LDA gives Mo_Te⁰ (next to 3 Mo) in MoTiS₂Te₂ (P3m1) (24-atom cell) (remark: doubtful) a density of states within about 0.4 eV of the Fermi level of 0.643 states/eV per atom. rev-vdW-DF2 predicts that W_Mo in MoZrS₄ (P6̄m2) (1 in 4) has a density of states within about 0.4 eV of the Fermi level of 0.186 states/eV per atom. r2SCAN predicts that Al substituting for Si in WSiC2 (R3m) (1 in 7) has a density of states within about 0.4 eV of the Fermi level of 0.339 states/eV per atom. PBEsol predicts that V_Al⁰ (site 1 of 4) in Al₉WTi₂ (P4/mmm) (24-atom cell) has a density of states within about 0.4 eV of the Fermi level of 0.562 states/eV per atom. PBE predicts that V_Ge⁰ (next to 2 Ge and 2 Si) in Ge₂Si₇C (Cm) (30-atom cell) has a density of states within about 0.4 eV of the Fermi level of 0.092 states/eV per atom. GFN1-xTB (tight binding) predicts that P_Ge (site 1 of 2) in Si₃CGe₂ (P3m1) (1 in 8) has a density of states within about 0.4 eV of the Fermi level of 0.159 states/eV per atom. PBEsol predicts that Nᵢ⁰ in Zr₃HfCN₃ (Amm2) (32-atom cell) has a density of states within about 0.4 eV of the Fermi level of 0.259 states/eV per atom. PBE gives Pd_Cu in stannite-type SnMnCu₂S₄ (25% Pd) a density of states within about 0.4 eV of the Fermi level of 0.325 states/eV per atom, a spin polarisation near the Fermi level of 34.86 %, a net spin moment of the cell of 8.324 μB and a largest spin moment on one atom of 3.691 μB. LDA gives Pd substituting for Ag in Ag (Fm-3m) (1 in 27) (remark: doubtful) a density of states within about 0.4 eV of the Fermi level of 0.328 states/eV per atom. PBEsol gives PtCu2 (I4/mmm) a density of states within about 0.4 eV of the Fermi level of 0.450 states/eV per atom. AM05 gives SnGe₉ (Cm) a density of states within about 0.4 eV of the Fermi level of 0.058 states/eV per atom. SCAN predicts that rock-salt ZrN has a density of states within about 0.4 eV of the Fermi level of 0.313 states/eV per atom. PBE gives Fe₃Pt₂Ni (C2/m) a density of states within about 0.4 eV of the Fermi level of 0.967 states/eV per atom, a spin polarisation near the Fermi level of -54.04 %, a largest spin moment on one atom of 2.845 μB and an energy of mixing from NiFe and PtFe in the R-3m structure of -7.058 meV/atom. PBEsol gives V_Au⁰ in MoSi2-type Au₂Al (I4/mmm) (27-atom cell) a density of states within about 0.4 eV of the Fermi level of 0.284 states/eV per atom. PBEsol predicts that Sn₄Pt (C2/c) has a density of states within about 0.4 eV of the Fermi level of 0.357 states/eV per atom. revTPSS predicts that Hf₃CN₂ (P2₁/m) has a density of states within about 0.4 eV of the Fermi level of 0.253 states/eV per atom.